With ωB97X-D3(BJ), we obtain for gaseous CuOI an electric dipole moment of 1.55 D.
With scalar-relativistic r2SCAN, we obtain for an isolated neutral Lu–Hg atom pair (lowest electronic state found, positive if the Hg end is positive) a dipole moment at R = 2.8 Å of -0.84 D.